When TaNi₄P₂ [P4₂/mnm] is calculated with PBEsol, the density of electronic states g(E) within roughly 0.4 eV on either side of the Fermi level is 0.644 states/eV per atom.
We ran r2SCAN-L on NbSnS3Se [Pm] and found that its density of electronic states g(E) within roughly 0.4 eV on either side of the Fermi level is 0.372 states/eV per atom.
When a Nb_V center in Cu3Au-type VIr₃ (1-in-8 replacement) is calculated with r2SCAN+SOC, the density of electronic states g(E) within roughly 0.4 eV on either side of the Fermi level is 0.573 states/eV per atom.
When a neutral V_Co center in ZrWCoSi₂ [I4̄m2] (25-atom supercell) is calculated with HSE06, the density of electronic states g(E) within roughly 0.4 eV on either side of the Fermi level is 0.407 states/eV per atom, the spin polarization near EF is 9.81 %, the net spin magnetisation per cell is 9.322 Bohr magnetons and the highest spin moment of any atom is 1.849 Bohr magnetons.
We ran PBEsol on a Fe_Ag center in hcp silver [P6₃/mmc] (1-in-36 replacement) and found that its density of electronic states g(E) within roughly 0.4 eV on either side of the Fermi level is 0.381 states/eV per atom, its spin polarization near EF is -24.11 % and its highest spin moment of any atom is 3.164 Bohr magnetons.
When V substituting for Mo in TiWMo2Co12 [P-6m2] (1 in 6) is calculated with r2SCAN, the density of electronic states g(E) within roughly 0.4 eV on either side of the Fermi level is 0.848 states/eV per atom.
When ScGe₃ [P6₃/mmc] is calculated with LAK, the density of electronic states g(E) within roughly 0.4 eV on either side of the Fermi level is 0.444 states/eV per atom.
When Y2CoNi3Si2Ge2 [I212121] is calculated with optPBE-vdW, the density of electronic states g(E) within roughly 0.4 eV on either side of the Fermi level is 0.539 states/eV per atom, the spin polarization near EF is -0.14 % and the highest spin moment of any atom is 0.627 Bohr magnetons.
When Mo substituting for Al in PdAl2 [Fm-3m] (1 in 32) is calculated with r2SCAN, the density of electronic states g(E) within roughly 0.4 eV on either side of the Fermi level is 0.384 states/eV per atom.
We ran r2SCAN on MgLaSi₂ [I4₁/amd] and found that its density of electronic states g(E) within roughly 0.4 eV on either side of the Fermi level is 0.245 states/eV per atom.
We ran rVV10 on 2H-tantalum disulfide and found that its density of electronic states g(E) within roughly 0.4 eV on either side of the Fermi level is 0.658 states/eV per atom.
When Mo₆Cr₇ [R3̄m] is calculated with HISS, the density of electronic states g(E) within roughly 0.4 eV on either side of the Fermi level is 0.679 states/eV per atom.
We ran MS0 on B substituting for N in Zr2InN [P63/mmc] (1 in 8) and found that its density of electronic states g(E) within roughly 0.4 eV on either side of the Fermi level is 0.374 states/eV per atom.
We ran HSE06 on a neutral Zn vacancy (next to 4 Rh and 4 Zn) in Sr2Rh5Zn5 [Pmmm] (24-atom cell) and found that its density of electronic states g(E) within roughly 0.4 eV on either side of the Fermi level is 0.364 states/eV per atom.
We ran r2SCAN+rVV10 on an Au_Ir center (site 2 of 4) in Nb₂Ir₉Rh [P4/mmm] (11.1% Au substitution) and found that its density of electronic states g(E) within roughly 0.4 eV on either side of the Fermi level is 0.820 states/eV per atom.
We ran vdW-DF on a Sb_Sn center in BaPtGaSn₂ [I4mm] (5% Sb substitution) and found that its density of electronic states g(E) within roughly 0.4 eV on either side of the Fermi level is 0.366 states/eV per atom.